Calculations on an ordered monolayer of the silanetriol C4H12O3Si (O-H* + R-Si(OH)3 → O-Si(OH)2R* + H2O, R = butyl) on hydroxylated α-Al2O3(0001), with 15.3 bridging OH per nm² with optB88-vdW on rev-vdW-DF2 geometries (remark: not checked against measurements; the silanes aren't cross-linked; a small difference, which magnifies errors) yield an energy change per molecule added on taking the packing density from 3.41 to 5.11 per nm² (negative if energy is released) of 0.4 eV.

Calculations on an inhibitor layer of hexafluoroacetylacetone (enol) (bound by Hhfac → C5HO2F6* + ½ H2) on pristine TiN(100) (1.78 nm² periodic slab model) with RPBE//r2SCAN+rVV10 (remark: r2SCAN+rVV10 missed its lab check on layers' densities and losses; its electronic state is in doubt) yield a reaction energy per added molecule from 0 to 0.6 per nm² of -0.59 eV, a reaction energy per added molecule from 0.6 to 1.1 per nm² of -0.33 eV, a reaction energy per added molecule from 1.1 to 1.7 per nm² of -0.96 eV and a reaction energy per added molecule from 1.7 to 2.2 per nm² of -0.69 eV.

Calculations on an inhibitor layer of trichloro(propyl)silane (bound by Si(nPr)Cl3 → SiC3H7Cl2* + Cl*) on bare Cu(111) surface (1.48 nm² periodic slab model) with RPBE//r2SCAN+rVV10 (remark: r2SCAN+rVV10 missed its lab check on layers' densities and losses) yield a reaction energy per added molecule from 0 to 0.7 per nm² of 0.60 eV, a reaction energy per added molecule from 0.7 to 1.3 per nm² of 0.64 eV, a reaction energy per added molecule from 1.3 to 2 per nm² of 1.11 eV and a reaction energy per added molecule from 2 to 2.7 per nm² of 2.51 eV.

With HSE06-D3(BJ)//r2SCAN+rVV10, we obtain for an inhibitor layer of benzotriazole (bound by benzotriazole + OH* → C6H4N3* + H2O) on amorphous SiO2 surface with an OH density of 4.1 nm⁻² (1.45 nm² periodic slab model) (remark: r2SCAN+rVV10 missed its lab check on layers' densities and losses; one patch of a glass that a learned potential made; the full layer is unfavourable at 200 °C and 100 Pa; the slab has a lower form) a reaction energy per added molecule from 1.4 to 2.1 per nm² of 0.50 eV and a reaction energy per added molecule from 2.1 to 2.8 per nm² of 0.73 eV.

Calculations on an inhibitor layer of bis(dimethylamino)dimethylsilane (bound by SiMe2(NMe2)2 + H* → SiC4H12N* + C2H7N) on amorphous HfO2 with 6.7 OH per nm² (1.19 nm² cell) with r2SCAN+rVV10 (remark: this method missed its lab check on layers' densities and losses; one patch of a glass that a learned potential made; sensitive to the site; the full layer is bonded otherwise than a lone molecule) yield a reaction energy per added molecule from 0.8 to 1.7 per nm² of -1.28 eV and a reaction energy per added molecule from 1.7 to 2.5 per nm² of -0.66 eV.